## CoPtNpO6 in P-31c
r2SCAN+U results
mean atoms-in-molecules (AIM) charge on Co: 1.51 e
mean atoms-in-molecules (AIM) charge on Pt: 1.59 e
mean atoms-in-molecules (AIM) charge on Np: 2.78 e
mean atoms-in-molecules (AIM) charge on O: -0.98 e

## tetragonal Mg3MnTe4 in #115
r2SCAN+rVV10 results
Mn-site μ_spin magnitude (incl. SOC): 4.37 μB

## cubic Y12Ni6Bi in #204
r2SCAN results
Fermi-level density of states: 0.87 per eV per atom

## monoclinic SrGa7 in #12
r2SCAN results
Drude plasma frequency: 4.24 eV
v_F,rms: 8.11 ×10⁵ m/s
ρ_0 × λ: 24.7 ×10⁻¹⁶ Ω m²
ħω_p,min: 2.59 eV
maximum plasma energy ħω_p: 6.06 eV
ρλ product along the best axis: 13.6 ×10⁻¹⁶ Ω m²

## monoclinic C11H9N3O2S in #4
r2SCAN+rVV10 results
elastic modulus c11: 22.9 GPa
elastic modulus c12: 13.4 GPa
elastic modulus c13: 8.3 GPa
elastic modulus c22: 21.7 GPa
elastic modulus c23: 6.7 GPa
elastic modulus c33: 15.8 GPa

## cubic CaIr4Bi12 in #204
r2SCAN+rVV10 results
shear elastic modulus: 39.9 GPa
modulus of elasticity: 104 GPa
ν: 0.30
density: 11.9 g/cm³
bulk modulus B: 87.3 GPa
universal elastic anisotropy index: 0.68

## SrNiAs in I41md
r2SCAN results
hyperbolic bandwidth: 0.00 eV
⟨ε_2^inter⟩ (800–2500 nm): 14

## hexagonal HfRu6P4 in #187
r2SCAN results
formation energy per atom: -0.75 eV/atom

## rhombohedral Rb4PbBr6 in #167
r2SCAN shifted to the HSE06 gap + spin-orbit coupling results
n_∞: 1.81
high-frequency relative permittivity: 3.27
refractive index at 589 nm: 1.87
double refraction at long wavelengths: 0.006
refractive-index anisotropy at 589 nm: 0.006
Abbe number: 18

## orthorhombic Cs2SrCl4 in #55
r2SCAN+rVV10 results
occupation n_5p per Cs atom: 6.0
Cs 5p-band center vs. VBM (occupied states): -5.70 eV
occupation n_3p per Cl atom: 5.8
Cl 3p-band center vs. VBM (occupied states): -0.57 eV

## β-Li3N
r2SCAN results
dE_g/dP: 0.9 meV/GPa
calculated volumetric deformation potential of the energy gap: -0.07 eV
calculated slope of the minimum direct gap vs. ln(V/V_0): -0.42 eV
bulk modulus B: 71.4 GPa

## triclinic C35H33NO4S in #1
r2SCAN+rVV10 results
mean atomic volume: 9.4 Å³/atom

## hexagonal ZrPdCuAl in #187
r2SCAN results
remark: metallic, and in good metals electrons carry most of the heat
bulk modulus divided by modulus of rigidity: 2.40
longitudinal sound velocity v_L: 5.58 km/s
transverse wave speed c_T: 2.89 km/s
mean sound velocity v_m: 3.23 km/s
Debye temperature T_D: 380 K
minimum phonon thermal conductivity: 0.98 W/(m·K)

## SrPtAu2In in Imm2
r2SCAN results
DOS at E_F with SOC: 0.41 per eV per atom

## triclinic K2Cd(O2)(SeO4)2 in #2
HSE06 results
calculated energy gap: 4.00 eV

## Rb2IF in P4/nmm
r2SCAN+rVV10 results
formation energy relative to the convex hull: 0.0 meV atom⁻¹
cohesion energy: 3.32 eV/atom
density: 3.80 g/cm³
DFT+SOC formation energy: -2.308 eV/atom

## La2Rh4ZnSi3 in P-4m2
r2SCAN results
Rh–Si nearest-neighbor distance: 2.43 Å
Rh–Zn nearest-neighbor distance: 2.50 Å
La–Rh nearest-neighbor distance: 3.17 Å

## orthorhombic Co2FeCl6 in #72
r2SCAN+U+rVV10 results
Co–Cl nearest-neighbor distance: 2.27 Å
Fe–Cl nearest-neighbor distance: 2.32 Å

## tetragonal RbNa2PSe4 in #114
r2SCAN + spin-orbit coupling results
valence-band spin-orbit splitting Δ_SO: 0.19 eV
valence-band spin splitting: 6 meV
valence-band linear Rashba/Dresselhaus spin-splitting coefficient: 0.12 eV Å
spin-splitting energy ΔE (CB): 0.00 meV

## orthorhombic CeNiAl4 in #63
r2SCAN results
Fermi-level density of states: 0.53 per eV per atom

## HfTiMo4 in F-43m
r2SCAN results
elastic modulus c11: 282 GPa
elastic modulus c12: 165 GPa
elastic modulus c44: 77.0 GPa

## triclinic C22H28CuN2O10 in #2
r2SCAN+rVV10 results
avg. spin mag. moment per Cu (own + induced): 1 μB

## monoclinic SnSb4Te7 in #11
r2SCAN+rVV10 results
Sb–Te nearest-neighbor distance: 2.82 Å
Sn–Te nearest-neighbor distance: 2.94 Å

## Ti2CoPt2CuAl2 in P-4m2
r2SCAN results
net spin moment: 0.00 μB/atom

## hexagonal CsGaGeO4 in #173
r2SCAN results
mean Bader atomic volume of cesium: 33.4 Å³
mean Bader atomic volume of gallium: 8.8 Å³
mean Bader atomic volume of germanium: 7.8 Å³
mean Bader atomic volume of oxygen: 17.2 Å³

## monoclinic Gd(HF)(BF4)2F in #11
r2SCAN results
elastic modulus c11: 65.1 GPa
elastic modulus c12: 30.7 GPa
elastic modulus c13: 34.9 GPa
elastic modulus c22: 84.8 GPa
elastic modulus c23: 48.0 GPa
elastic modulus c33: 71.6 GPa

## tetragonal NaCd2GaTe4 in #121
r2SCAN+rVV10 results
density of states effective mass for electrons: 0.14 mₑ
effective density of states in the conduction band at room temperature: 1.3e+18 cm^-3
energy separation to the next conduction band: 1.22 eV
m_h*: 0.53 mₑ
hole DOS mass m_dh: 0.53 mₑ
effective density of states at the valence band edge at room temperature: 9.6e+18 cm^-3

## Cu12Sb3AsS16 in Amm2
r2SCAN results
bulk modulus K: 78 GPa

## NH4VBr3 in P63
r2SCAN+U+rVV10 results
effective hole mass parallel to the ab plane: 11 mₑ
effective hole mass along the crystallographic c axis: 3.9 mₑ

## orthorhombic Zr3GeC in #63
r2SCAN results
occupation n_2p per C atom: 3.3
occupied C 2p band centre relative to E_F: -3.01 eV

## rhombohedral Ca5Al2 in #166
r2SCAN results
Fermi-level density of states: 0.27 per eV per atom

## Ba2Cu3AuSb4 in P-4m2
r2SCAN results
Ba 5d projected DOS at the Fermi level (states/eV per Ba atom): 0.20
Cu 3d projected DOS at the Fermi level (states/eV per Cu atom): 0.15
Au 5d projected DOS at the Fermi level (states/eV per Au atom): 0.15
Sb 5s projected DOS at the Fermi level (states/eV per Sb atom): 0.031
Sb 5p projected DOS at the Fermi level (states/eV per Sb atom): 0.51